DFT results

compound	symmetry	functional	remark	result
Cu$_{2}$SnO$_{3}$	Imm2	DFT-PBEsol	without LO-TO splitting	highest zone-center phonon frequency 560 cm-1
Y$_{2}$Ir$_{2}$Cu	Immm	DFT (LDA)	doubtful: it includes the strain energy of another functional's geometry	formation energy -0.6 eV/atom
Ti8CuRuRh2	I4/mmm	PET-MAD-S 1.6 (machine-learned potential)	-	shear modulus (Hill average) 65.14 GPa; Young's modulus (Hill average) 168.6 GPa; elastic constant C11 231.1 GPa; elastic constant C12 94.16 GPa; elastic constant C13 102.0 GPa; elastic constant C33 179.4 GPa
L12 TiPd$_{3}$	Pm$\bar{3}$m	CHGNet 0.3.0 (machine-learned potential)	without LO-TO splitting	highest zone-center phonon frequency 155 cm-1